With r2SCAN on HSE06 geometries, we obtain for an oxygen-on-nitrogen substitution paired with a hafnium-on-aluminum substitution in wurtzite aluminum nitride (P6₃mc) (charge -1, spin 1/2, about Cs symmetry, nucleus: Al with 4 N at 1.86 to 1.90 Å, 3.32 Å from the atom with the most spin, mean of 2 alike) (remark: the sign means little, as η is near 1) an e²qQ/h of ²⁷Al of -1.81 MHz.

With r2SCAN+rVV10, we obtain for an isolated slab with 6 metal-atom layers built from bulk ferroelectric Pca21 HfO₂ in the (001) orientation (polar axis c, with 2 × (O added as a peroxide) on each face per 26 Å² cell, faces named by its polarization as cut) (remark: not checked against measurements; the film left that phase as it relaxed, and what it became depends on the search) a relative change in interlayer spacing from the bulk value for cation layers 3 and 4 (layer 1 at the positive face of the polarisation) of 4.4 %.

Calculations on an O atom (bonded to 4 Zn; 3.98 Å from the defect) at interstitial H (charge -1; as a hydroxyl; nearest metals Zn at 2.5 Å, Zn at 2.5 Å, Zn at 2.6 Å, Zn at 2.7 Å and In at 2.9 Å) in amorphous In-Zn-O with In:Zn = 1:5 with r2SCAN meta-GGA (remark: such values missed their lab check; a learned potential made the glass; it may ionize in a larger cell; metals trap two of the electrons, and in HSE06 such forms are almost never as stable as charge +1; includes a lasting rearrangement of the glass) yield an electric quadrupole coupling constant C_Q of the O-17 nucleus of -1.71 MHz and a quadrupolar asymmetry of 0.62.

Calculations on the reaction SiH₂I₂* → SiH₂I* + I* on Si-terminated NiSi₂(111) precovered with 5.2 CH₂CHCH₂ per nm² (surface cell area 1.15 nm²) with harmonic transition-state theory on RPBE//rev-vdW-DF2 (remark: the layer has a lower arrangement that the search missed; the barrier may be too high, as the path starts above the reactants' lowest state; the surface itself rearranges; the layer rearranges into a higher form than its reference, and a lower one may exist; the search may have missed a lower arrangement of the layer; only an estimate, as no saddle converged) yield a log10 of the probability of reaction per impinging gas molecule at 300 °C, provided the layer does not block it of -30.6.

With r2SCAN+rVV10, we obtain for the reaction SiMe3* → SiMe2* + Me* (further dissociation; following SiMe3(NMe2) → SiMe3* + NMe2*; the grafted Si is bonded to one Rh of the surface) on Rh(111) clean surface (0.99 nm² surface cell) (remark: r2SCAN+rVV10's magnetism here may be an artefact) a Bader atomic charge Q(Rh) of the reacting atom in the transition-state structure of -0.07 e, a Bader atomic charge Q(Si) of the reacting atom in the transition-state structure of 2.34 e and a Bader atomic charge Q(C) of the reacting atom in the transition-state structure of -0.62 e.

Calculations on an O atom (bonded to 1 In, 1 Ga and 1 Zn at 1.84 to 2.12 Å) in amorphous phase of In-Ga-Zn-O with 2:1:3 cation stoichiometry (pristine structure from quench run 7) with LAK on r2SCAN geometries (remark: such values missed their lab check; a learned potential made the glass) yield an electric quadrupole coupling constant C_Q of the O-17 nucleus of 4.43 MHz.

With r2SCAN+rVV10, we obtain for one Br atom on free-standing monolayer 1H-WS2 with two S vacancies, one in each face and as close as they can be (where it lands) a highest harmonic wavenumber of the guest with the sheet frozen of 181 cm^-1, a 2nd largest harmonic wavenumber from the guest-only partial Hessian (sheet frozen) of 175 cm^-1 and a 3rd highest harmonic vibrational frequency of the guest (sheet fixed) of 175 cm^-1.

With DD-r2SCAN, we obtain for the hydrogen interstitial paired with a carbon-on-oxygen substitution in HfZrO₄ (HZO) (Pc) (at an O site coordinated by 1 Hf and 2 Zr (mean distance 2.11 Å), magnetic moment 0 μB in charge state +1 and 1 μB in charge state 0) (remark: a lower electronic state was found; one charge is never the lowest (negative U); such values missed their lab check) a vertical optical transition energy for electron ionization at q = 0 of 5.42 eV.

Calculations on the ligand transfer F* + AlCl(CH3)2 → Cl* + AlF(CH3)2, which hands Cl to a top Hf atom (originally bonded to 6 F) on non-crystalline HfOF₂ (1.39 nm² surface cell) with r2SCAN+rVV10 (remark: one site of one small amorphous model) yield a difference in zero-point energy between the transition state and the adsorbed state (TS minus adsorbed) of 0.01 eV, a ΔZPE of the transition state relative to the separated reactants of 0.06 eV, a ZPE correction to the adsorption energy before reaction of 0.05 eV and a difference in zero-point vibrational energy between the separated products and the separated reactants of 0.00 eV.

With G0W0@r2SCAN + r2SCAN relaxation energies, we obtain for interstitial Ta in luzonite Ga3AlAs4 (P-43m) (an ordered alloy) (remark: a lower state may be missing; spin-orbit coupling matters here, and is left out; less sure for a partly filled d or f shell; a charge may not be stable; not converged with the cell's size; not checked against measurements) a (0/-) CTL above the VBM of 1.74 eV.

With r2SCAN meta-GGA, we obtain for a Ga atom (bonded to 4 O; 3.59 Å from the defect) at an O vacancy holding one H (charge -1; as H on metal; the missing O was bonded to 3 In and 1 Ga; nearest metals Ga at 2.0 Å, In at 2.3 Å, In at 2.3 Å, In at 2.4 Å and Ga at 2.8 Å) in amorphous In-Ga-Zn oxide (In:Ga:Zn = 2:3:1) (remark: such values missed their lab check; a learned potential made the glass; it may ionize in a larger cell; metals trap two of the electrons, and in HSE06 such forms are almost never as stable as charge +1; includes a lasting rearrangement of the glass) a ⁷¹Ga quadrupole coupling C_Q (eQV_zz/h) of -7.6 MHz and a quadrupolar asymmetry of 0.63.

Calculations on a tin-on-zinc substitution paired with a silver-on-zinc substitution in zincite (zinc oxide) (charge +1, atom: Ag with 4 O at 2.19 to 2.53 Å, part of the defect) with r2SCAN meta-GGA yield a ground-state q_Bader(Ag) of 0.55 e.

Calculations on gaseous La(NH2)(NEtMe)2 (name: amidobis(ethylmethylamido)lanthanum) with G0W0@ωB97X-D3(BJ)//ωB97X-D3(BJ) (remark: not checked against measurements) yield a BE of occupied level 13 (levels counted from the highest, degeneracies grouped) of 14.7 eV, a BE of occupied level 14 (levels counted from the highest, degeneracies grouped) of 14.8 eV, a BE of occupied level 15 (levels counted from the highest, degeneracies grouped) of 15.2 eV, a BE of occupied level 16 (levels counted from the highest, degeneracies grouped) of 15.6 eV, a BE of occupied level 17 (levels counted from the highest, degeneracies grouped) of 18.7 eV and a BE of occupied level 18 (levels counted from the highest, degeneracies grouped) of 21.0 eV.

Calculations on the reaction Si-H + NH3 → Si-NH2 + H2 of one molecule with one Si-H bond in hydrogenated silicon-rich silicon nitride (SRN, a-SiN:H, H atomic fraction 13%) represented by Si₅₂N₅₆H₁₆ (for a 1.49 Å Si–H bond picked as representative, Si environment 1 H + 2 N + 1 Si, leaving H attached to 1 Si) with PBE0-D3(BJ) on r2SCAN+rVV10 geometries (remark: the glass is a bond-switching model; a higher saddle may lie on the way) yield a calculated E_LUMO − E_HOMO at Γ for the TS cell of 3.90 eV.

With r2SCAN-D4/SMD//B3LYP-D4, we obtain for the aqueous cleavage of the Si-N bond of Si(NH2)3-NH2 (a cluster model of silicon nitride) by HF with H3PO4 (3 further explicit waters, etchant at 1 mol/L, its parts already together, an alternative to the lowest path found, associative path) (remark: this method missed its lab check; rough, as a constrained structure stands in for a saddle; ωB97M-V's Si-N barriers are far below those from measured etch rates) an effective activation Gibbs energy at 25 °C (maximum rise above the lowest preceding minimum, reactants included) of 37.7 kJ mol⁻¹.

With HSE06 hybrid DFT, we obtain for a Si dangling bond (backed by two Si and one Ge, a centre of the Pb family) near the interface of SiO₂ on biaxially strained Si₀.₅Ge₀.₅(001) (in-plane lattice constant of Si) (0.9 Å into the Si0.5Ge0.5 from interface 1, total charge 0, reaction: Si• + HF → Si-F + H) (remark: one path at one site in one model; the released atom ends up bonded, not free; an end point may not be fully relaxed; more than one step, with one saddle converged; the path dips below its end; not checked against measurements) a reverse activation energy of 1.36 eV.

With r2SCAN+rVV10, we obtain for a short-circuited MoN(0001)/Hf₀.₅Zr₀.₅O₂(001)/MoN(0001) capacitor with a polar Pca2_1 film and N-terminated electrodes (8 cation layers thick, ordered alloy, NiAs-type MoN strained to match the film, abrupt interfaces, single domain, polarization relative to cubic fluorite) (remark: this method missed its lab check; the electrode is strained by up to 8.1%; an electrode reconstructed; includes any change in the interface's bonding) a change in electron Schottky barrier height on polarization reversal (P away from minus toward the electrode) of -0.68 eV and an effective electrode screening length (λ_eff) of -0.049 Å.

Calculations on Cl diffusion in bulk hcp Ru with r2SCAN meta-GGA (remark: this method missed its lab check) yield a sum of migration energy and any defect formation energy of 4.01 eV.

Calculations on an indium-on-gallium substitution paired with a calcium-on-gallium substitution in monoclinic gallium oxide (charge 0, spin 1/2, on the Ga site with 6 O at a mean 2.00 Å and the Ga site with 6 O at a mean 2.00 Å, about C1 symmetry, nucleus: Ga with 4 O at 1.81 to 1.90 Å, 1.9 Å from the atom with the most spin) with PBEsol on HSE06 geometries yield an e²qQ/h for ⁶⁹Ga of 27.6 MHz and a Voronoi atomic spin population ρ of -0.003 electrons.

With transition-state theory on PBEsol with r2SCAN+rVV10's prefactor, we obtain for a single Co adatom on the Cu_0.75Pt_0.25 top layer of Cu(111) (remark: not checked against measurements; the added element's arrangement is assumed) a k_hop per path along the easiest direction (T = 25 °C) of 2.2e+08 s⁻¹, a k_hop per path along the easiest direction (T = 100 °C) of 1.5e+09 s⁻¹, a k_hop per path along the easiest direction (T = 250 °C) of 1.3e+10 s⁻¹ and a k_hop per path along the easiest direction (T = 400 °C) of 4.1e+10 s⁻¹.

Calculations on an In atom (with a share of the trapped electrons; neighbours O at 2.14, 2.19, 2.25 and 2.58 Å; H at 2.10 Å; nearest metal Ga at 2.63 Å; 1.72 Å from the defect) at an O vacancy holding one H (charge -1; as H on metal; the missing O was bonded to 1 In and 2 Ga; nearest metals In at 1.7 Å, Ga at 1.9 Å, Ga at 1.9 Å, Ga at 3.2 Å and Ga at 3.6 Å) in amorphous phase of In-Ga-Zn-O with 1:4:1 cation stoichiometry with r2SCAN meta-GGA (remark: such values missed their lab check, which had only other elements; a learned potential made the glass; metals trap two of the electrons, and in HSE06 such forms are almost never as stable as charge +1) yield an indium-115 quadrupolar coupling C_Q of 214 MHz and a quadrupolar asymmetry of 0.63.

With transition-state theory on r2SCAN+rVV10, we obtain for the reaction Si-Si + H2S → Si-SH + H-Si of one molecule with one Si-Si bond in hydrogenated amorphous silicon carbide (SiC:H) with 42% H (modelled as Si40C44H60) (at one 2.4 Å bond picked for a low transition state, with the attacked Si bonded to 3 C and 1 Si, and the leaving Si to 3 C and 1 Si at angles of 96°, 101° and 118° to the bond) (remark: not checked against measurements; the glass is a bond-switching model; other bonds change too; no tunnelling or back reaction) a base-10 logarithm of the ZPE-inclusive rate prefactor in s⁻¹ at 25 °C of 13.4, a log10 of the reaction rate constant k in s⁻¹ at 400 °C, starting from the molecular precursor state beside the bond of 4.0, a lg r at 400 °C (reaction frequency r per bond in s⁻¹, gas uptake equilibrated at 1 bar) of -1.6, a base-10 logarithm of the ZPE-inclusive rate prefactor in s⁻¹ at 400 °C of 12.8, a log10 of the reaction rate constant k in s⁻¹ at 900 °C, starting from the molecular precursor state beside the bond of 7.6 and a lg r at 900 °C (reaction frequency r per bond in s⁻¹, gas uptake equilibrated at 1 bar) of 1.5.

With DD-PBE0 on HSE06 geometries, we obtain for Sc on Si's site next to Sc on Si's site in 4H-SiC (P63mc) (4H polytype, charge -1, spin 1/2, on the quasi-cubic site of Si and the quasi-cubic site of Si, about C1 symmetry) a spin population summed over all C atoms of 0.85 electrons, a spin population summed over all Sc atoms of 0.12 electrons and a spin population summed over all Si atoms of 0.03 electrons.

Calculations on monolayer SnSe in the SnS structure (at +4% biaxial strain, in a form that is relaxed from a start with the two planes slid opposite ways, and the metals close together between the chalcogens, on the polar form's lattice) with GGA-PBEsol (remark: not checked against measurements) yield an energy measured from that of the polar phase of 278.24 meV per 4-atom cell.

Calculations on a chlorine-on-arsenic substitution in zinc-blende gallium arsenide (net spin moment: 0 μB for charge +2, 1 μB for charge +1) with HISS (remark: one charge is never the lowest (negative U); such barriers missed their lab check, and real ones can be far lower) yield a classical electron capture barrier at charge +2 from the configuration coordinate diagram of 0.05 eV and a classical barrier to hole trapping by the defect in charge state +1, from configuration-coordinate curves of 0.40 eV.

Calculations on the aqueous reaction of water with the SiO₂ model cluster Si(OH)₂F-OSi(OH)₃ that breaks the Si–O bond (without additional explicit water molecules, etchant 1 mol L⁻¹, associative route) with r2SCAN-D4/SMD//B3LYP-D4 (remark: this method missed its lab check) yield a G(reactant complex) − G(separated reactants) at 25 °C of -0.7 kJ mol⁻¹, a Gibbs free energy of the first transition state (Si-O bond formation) relative to the separated reactants at 25 °C of 40.8 kJ mol⁻¹, a ΔG(INT) vs. separated reactants (adduct, 25 °C) of 36.5 kJ mol⁻¹, a G_rel of transition state 2 (H transfer and Si–O bond rupture, 25 °C, zero at the isolated reactants) of 121.0 kJ mol⁻¹ and a G_rel of the product complex (25 °C, reference: infinitely separated reactants) of 24.5 kJ mol⁻¹.

With optB86b-vdW on r2SCAN geometries, we obtain for Sc migration by the vacancy mechanism in Ti3SiC2 (P63/mmc) (on Si's site, paired with a vacancy of Si) (remark: the same calculation in r2SCAN missed its lab check; diffusion in real samples may be far faster) a diffusion activation energy at the equilibrium vacancy concentration, bulk Si reference of 3.29 eV.

With optB88-vdW//rev-vdW-DF2, we obtain for atomic Cl adsorbed on Co/Si-terminated CoSi(100) precovered with 3.2 Me-amd per nm² (1.56 nm² cell, Me-amd: N,N'-dimethylacetamidinate) (remark: the same calculation in rev-vdW-DF2 missed its lab check on clean surfaces; the layer rearranges into a lower form than its reference; the clean surface's cell may differ in width) a change in adsorption energy relative to the clean surface (positive = weaker binding) of -0.25 eV.

Calculations on a short-circuited capacitor of tetragonal P4mm BaTiO₃ (001) between a SrO-terminated SrRuO₃(001) bottom electrode and an Ag(001) top electrode (17 cation planes with TiO₂ terminal layers, cubic perovskite SrRuO₃ plus fcc Ag taking the film's in-plane lattice constant, abrupt single-domain, final polarization downward from spontaneous switching of the opposite starting polarity) with PBEsol with a finer k-mesh on r2SCAN+rVV10 geometries (remark: the same calculation in HSE06 missed its lab check; sensitive to spin; carriers spilled into the film in r2SCAN+rVV10, so barriers and fields reflect a pinned band edge, not the interface) yield an EC − EF at the interface that the polarisation points away from of 0.02 eV, an n-type SBH (polarization into the interface) of 0.07 eV, a hole Schottky barrier height with polarization pointing away from the interface of 1.81 eV and a depth of the valence-band maximum below the electrode Fermi level (P toward the interface) of 1.76 eV.

Calculations on RuO* dissociation to Ru* + O* at the Al/Ru-terminated RuAl(110) surface with r2SCAN+rVV10//rev-vdW-DF2 (remark: this method puts whole depositions too far uphill; the slab's lower magnetic state isn't used) yield a reaction energy relative to isolated adsorbed species, without coadsorbate interactions of -0.72 eV.

With r2SCAN+rVV10, we obtain for one H2 molecule in non-crystalline WO₃ (at the bottleneck in one periodic cell, closest contact 3.09 Å between H of the gas and O of the glass, opening centred 3.17 Å from the nearest atom of the undisturbed structure) (remark: a learned potential made the glass; its cells are open ones, with large voids; a lower path may be missing; the top is approximate, as no saddle converged) a hop length of 2.4 Å, a greatest start-to-end displacement of an atom of the glass matrix in the activated hop of 0.1 Å, an ETS − E(shallower site) for that single hop at coarser settings of 0.00 eV and an activation energy for that single hop out of the deeper well (coarser computational settings) of 0.03 eV.

With rev-vdW-DF2//r2SCAN+rVV10, we obtain for the reaction O(surface) + 1/2 S2(g) → S(surface) + 1/2 O2(g) on initially bare α-MoO3(010), after replacing 5.4 O per nm² by S (1.29 nm² cell) (remark: not checked against measurements; the slab may be too thin) a coverage-averaged reaction energy, 0 → this coverage of 1.51 eV.